DFT results

PBE predicts that NaPCO (space group R3m, no. 160) (remark: doubtful: it relaxed to a cell whose proportions differ from the given one's by over 8%) has an orientationally averaged effective hole mass (harmonic average) of 1.454 m_0. mBJ predicts that ceria (cerium(IV) oxide) (space group Fm3̄m, no. 225) (biaxially strained by +2.25% in the (001) plane, cell otherwise fixed) has an orientationally averaged effective hole mass (harmonic average) of 1.781 m_0. revPBE+D3(BJ) predicts that HgBeS₂ (space group P4̄m2, no. 115) has an orientationally averaged effective hole mass (harmonic average) of 0.339 m_0. optB88-vdW gives Ruddlesden-Popper dibarium stannate (space group I4/mmm, no. 139) (remark: doubtful) an orientationally averaged effective hole mass (harmonic average) of 1.383 m_0. WC gives marcasite-type osmium diphosphide (remark: doubtful) an orientationally averaged effective hole mass (harmonic average) of 0.775 m_0. PBEsol predicts that CdPb₂S₃ (space group P3̄m1, no. 164) has an orientationally averaged effective hole mass (harmonic average) of 0.435 m_0, a polycrystalline shear modulus in the Voigt-Reuss-Hill approximation of 26.50 GPa, a polycrystalline Young's modulus (Hill) of 70.30 GPa, a C11 of 98.96 GPa and a C12 of 51.32 GPa. PBE gives cadmium(II) telluride (at p = 1 GPa) an orientationally averaged effective hole mass (harmonic average) of 0.142 m_0. When CdTe (F-43m) at ambient pressure is measured, the hole mass is 0.72 m_e. RPBE+D3 gives wurtzite BP (space group P63mc) an orientationally averaged effective hole mass (harmonic average) of 0.357 m_0. LDA predicts that AlGaScN₃ (space group I4mm, no. 107) has an orientationally averaged effective hole mass (harmonic average) of 0.314 m_0. LDA gives Mg₄Ba₂SbAs₃ (space group Cm, no. 8) an orientationally averaged effective hole mass (harmonic average) of 0.258 m_0 and an E_mix (ref. BaMg₂Sb₂ and BaMg₂As₂, both P3̄m1) of 13.18 meV atom⁻¹. PBEsol gives α-lithium metaaluminate (space group R3̄m, no. 166) (under biaxial strain of +0.8% in the (112̄0) plane) (remark: doubtful) an orientationally averaged effective hole mass (harmonic average) of 1.717 m_0. mBJ predicts that zinc(II) selenide (biaxially strained by +2.25% in the (001) plane, cell otherwise fixed) has an orientationally averaged effective hole mass (harmonic average) of 0.399 m_0. When unstrained ZnSe (zincblende, F-43m) is measured, the hole mass is 0.6 m_e (300 K). r²SCAN predicts that ZnAl2S4 (space group Fd-3m) has an orientationally averaged effective hole mass (harmonic average) of 0.613 m_0. r²SCAN predicts that AlBN₂ (space group P4̄m2, no. 115) (shear strain of +1.5% between the [001] and [100] directions) (remark: doubtful) has an orientationally averaged effective hole mass (harmonic average) of 0.891 m_0. r²SCAN gives rock-salt lithium chloride (at p = 4 GPa) an orientationally averaged effective hole mass (harmonic average) of 1.202 m_0. PBEsol predicts that rock-salt strontium monotelluride (space group Fm3̄m, no. 225) has an orientationally averaged effective hole mass (harmonic average) of 0.327 m_0, a polycrystalline shear modulus in the Voigt-Reuss-Hill approximation of 21.78 GPa, a polycrystalline Young's modulus (Hill) of 54.30 GPa, a C11 of 86.36 GPa and a C12 of 10.36 GPa.